Computed values

Crystal, Space group, Theory, Remark, Cell volume per atom [Å^3/atom]
Sr2Sn3O8, C2/m, N12, -, 14.8
Y4N2S2Se, "C2/m, monoclinic", DFT (r2SCAN), -, 21.9
La4Cs4Se3STe4, R3m, SG4, -, 37.6
Ta2Ru, I4/mmm, r2SCAN+SOC, -, 16.5
NdNi2P2, I4/mmm, SevenNet-0 (machine-learned potential), -, 14.9
ZrMoSi, Pnma, SevenNet-l3i5 (machine-learned potential), -, 17.0
Y3MnAl3Si2, "P-62m, hexagonal", DFT (PBEsol), not the ground state, 18.7
Pd5S, "P-1, triclinic", PET-OMat-S (machine-learned potential), -, 15.1
LaYSc2Zn2In2, "P-4m2, tetragonal", r2SCAN+SOC, -, 24.0
WRhAl2, "Cmmm, orthorhombic", MS-PBEl, -, 14.3
CaPtAs, "P-6m2, hexagonal", DFT (PBEsol), -, 20.9
ordered Hf0.25Zr0.75S2, "Cm, monoclinic", r2SCAN+D3(BJ), -, 22.8